First-principles data

Compound & Space group & System & Functional & ΔE vs. the undeformed cell [meV atom⁻¹] & Tension-positive uniaxial stress [GPa] \\
\hline
SnSSe & Cc & +1.6% uniaxial strain along [010], other dimensions held & r²SCAN & 0.377 & 0.309 \\